Simulation summary

Compound & System & Method & Remark & Result \\
\hline
Mn 2-mer on clean Si(100) reconstructed p(2×2) with buckled dimers & lowest-energy isomer identified, without surface reaction & HSE06+D3(BJ)//r2SCAN+rVV10 & the same calculation in r2SCAN+rVV10 missed its lab check; the intact adatom is only metastable & −E$_{form}$ per atom of the adsorbed cluster, relative to isolated adatoms (positive = stable) 0.36 eV; ΔE for detaching one adatom to infinite separation on the surface 0.73 eV \\
cluster of 3 rhodium atoms on the (101) face of α-cristobalite SiO$_{2}$ bearing 4.9 NH$_{2}$ groups per square nanometer & lowest-energy isomer identified, without surface reaction & r2SCAN+rVV10 & this method missed its lab check; rests on an intact structure that is metastable against reacting with the surface; the surface is metastable, as it has a lower form & −E$_{form}$ per atom of the adsorbed cluster, relative to isolated adatoms (positive = stable) 0.52 eV; E$_{f}$/atom, referenced to the bulk metal 3.04 eV; average energy per atom needed to remove all atoms of the cluster from the surface to vacuum as free atoms 2.75 eV \\
5-atom zinc cluster on oxygen-covered W(110) (1/2 monolayer, three-fold hollows, 2×1) & lowest-energy isomer identified, without surface reaction & DFT-PBEsol & the same calculation in r2SCAN+rVV10 missed its lab check; a larger cell may hold a lower, longer shape; the flat form isn't level & −E$_{form}$ per atom of the adsorbed cluster, relative to isolated adatoms (positive = stable) 0.18 eV; ΔE for detaching one adatom to infinite separation on the surface 0.40 eV; E$_{f}$/atom, referenced to the bulk metal 0.32 eV; average energy per atom needed to remove all atoms of the cluster from the surface to vacuum as free atoms 1.26 eV; fragmentation energy into adsorbed clusters of 3 and 2 atoms -0.10 eV \\
4-atom tin cluster supported on the bare (10-10) surface of wurtzite ZnO & lowest-energy isomer identified, without surface reaction & DFT-PBEsol & the same calculation in r2SCAN+rVV10 missed its lab check; rests on an intact structure that is metastable against reacting with the surface & −E$_{form}$ per atom of the adsorbed cluster, relative to isolated adatoms (positive = stable) 0.78 eV; ΔE for detaching one adatom to infinite separation on the surface 0.79 eV \\